{"formula": "OH-terminated amorphous SiO2 (4.1 OH nm⁻²)", "case": "reaction O-H* + MoO2Cl2 → O-MoO2Cl* + HCl at a full inhibitor layer of acetic acid (bound by AcOH + OH* → C2H3O2* + H2O; 3.4 per nm²), less one molecule per cell,, supercell area 1.45 nm², p_gas = 10 Pa", "xc": "transition-state theory on ωB97M-V//r2SCAN+rVV10", "remark": "not checked against measurements; an unconfirmed saddle; one patch of a glass that a learned potential made; the slab has a lower form; with estimated vibrations", "activation energy of the reaction from the adsorbed state, from the local Arrhenius slope at 400 °C [eV]": 0.86, "log10 k_fwd (k_fwd in s⁻¹, adsorbed reactant) at 400 °C": 6.8, "common logarithm of the rate coefficient for the reverse process (per second) at 400 °C": 10.1, "lg of the reactive collision probability at the surface at 400 °C": -4.4}